Simulation summary

| Compound | Symmetry | Method | Bulk modulus [GPa] |
|---|---|---|---|
| spinel In2CdSe4 | - | DFT (r2SCAN) | 60 |
| trigonal Hf9RbN10 | P-3m1 | DFT (r2SCAN) | 218 |